DFT results

Crystal, Method, Remark, Result
amorphous Sn67Si20Mg13 oxide, r2SCAN+rVV10, a learned potential made the glass, material density 5.342 g/cc; E 113.064 GPa; avg. CN of cations 5.340; mean bond length ⟨d⟩ 1.992 Å; per-atom formation energy -2.080 eV atom⁻¹
Si5Se95 glass, r2SCAN+rVV10, a learned potential made the glass, material density 4.10 g/cc
Al40O60 glass, r2SCAN+rVV10, a learned potential made the glass, volumetric mass density 3.18 g/cc
amorphous Co54Fe31Hf15, r2SCAN, a learned potential made the glass, material density 9.915 g/cc; ⟨CN⟩ 12.65; mean bond length ⟨d⟩ 2.631 Å; per-atom formation energy -0.039 eV atom⁻¹
Zr55Ta25Si20 glass, r2SCAN, a learned potential made the glass, material density 8.34 g/cc
Fe73B16Ta11 glass, r2SCAN, a learned potential made the glass, material density 9.03 g/cc
Hf0.54Si0.46O0.8N0.8 glass, r2SCAN+rVV10, a learned potential made the glass, material density 6.97 g/cc
Ge20As7Se73 glass, a learned potential, -, mass density ρ_m 3.960 g/cc; number density 30.803 atoms/nm³; ⟨r⟩ 2.473
76.6SiO2–14.3La2O3–9.1TiO2 glass (mol%), a learned potential, -, mass density ρ_m 3.368 g/cc; number density 66.714 atoms/nm³; cation coordination number (average) 4.788
50HfO2–50TiO2 glass (mol%), r2SCAN+rVV10, a learned potential made the glass, material density 6.820 g/cc; E 126.755 GPa; avg. CN of cations 6.093; mean bond length ⟨d⟩ 2.031 Å; per-atom formation energy -3.513 eV atom⁻¹
42SnO2–30MgO–20ZrO2–8ZnO glass (mol%), r2SCAN+rVV10, a learned potential made the glass, material density 5.46 g/cc
Hf0.4Zr0.36Al0.24O1.663N0.145 glass, r2SCAN+rVV10, a learned potential made the glass, material density 6.790 g/cc; E 153.740 GPa; avg. CN of cations 6.032; mean bond length ⟨d⟩ 2.072 Å; per-atom formation energy -3.411 eV atom⁻¹
91SiO2–9ZrO2 glass (mol%), r2SCAN+rVV10, a learned potential made the glass; the cells have voids, material density 2.44 g/cc
amorphous Ta58Ge42 oxide, r2SCAN+rVV10, a learned potential made the glass, material density 5.973 g/cc; E 71.094 GPa; avg. CN of cations 4.984; mean bond length ⟨d⟩ 1.879 Å; per-atom formation energy -2.513 eV atom⁻¹
amorphous Ti90Ge10 oxide, r2SCAN+rVV10, a learned potential made the glass, material density 4.015 g/cc; E 119.504 GPa; avg. CN of cations 5.545; mean bond length ⟨d⟩ 1.924 Å; per-atom formation energy -3.124 eV atom⁻¹
Ge39Si15Se46 glass, a learned potential, -, mass density ρ_m 4.191 g/cc; number density 36.654 atoms/nm³; ⟨r⟩ 3.088
Cu74Y26 glass, r2SCAN, a learned potential made the glass, material density 7.11 g/cc
61HfO2–39TiO2 glass (mol%), r2SCAN+rVV10, a learned potential made the glass, material density 7.49 g/cc
amorphous Al56Si44 oxynitride with 44% N, r2SCAN+rVV10, a learned potential made the glass, material density 3.007 g/cc; E 181.033 GPa; avg. CN of cations 4.233; mean bond length ⟨d⟩ 1.786 Å; per-atom formation energy -2.210 eV atom⁻¹
81.6SnO2–11.7Ga2O3–6.7ZrO2 glass (mol%), r2SCAN+rVV10, a learned potential made the glass, material density 6.39 g/cc
80ZnO–20WO3 glass (mol%), r2SCAN+rVV10, a learned potential made the glass, material density 5.97 g/cc
40.2Al2O3–23.8Y2O3–36.1HfO2 glass (mol%), r2SCAN+rVV10, a learned potential made the glass, material density 5.368 g/cc; E 134.017 GPa; avg. CN of cations 5.455; mean bond length ⟨d⟩ 2.055 Å; per-atom formation energy -3.538 eV atom⁻¹
Ta40W40Si10C10 glass, r2SCAN, a learned potential made the glass, material density 15.7 g/cc
75.4Al2O3–24.6MgO glass (mol%), r2SCAN+rVV10, a learned potential made the glass, material density 3.137 g/cc; E 151.045 GPa; avg. CN of cations 4.546; mean bond length ⟨d⟩ 1.835 Å; per-atom formation energy -3.195 eV atom⁻¹